DFT results

| Compound | Symmetry | Functional | Bulk modulus [GPa] |
|---|---|---|---|
| rock-salt scandium phosphide | - | r²SCAN | 102 |
| lithium ytterbium selenide LiYbSe2 | R-3m | BEEF-vdW | 45 |
| Fe5Pt6Mn | Cmmm | PET-OMat-S (machine-learned potential) | 173 |
| yttrium oxide Y3O2 | R-3m | r²SCAN | 96 |
| Sr-Ag compound SrAg5 | F-43m | r²SCAN | 70 |
| NiCo3 | P4/nmm | PET-OMat-S (machine-learned potential) | 172 |
| thallium lead fluoride TlPb2F5 | I4/mmm | DFT-LDA | 44 |
| Cr-Co compound CrCo5 | Amm2 | MEAM (force field) | 200 |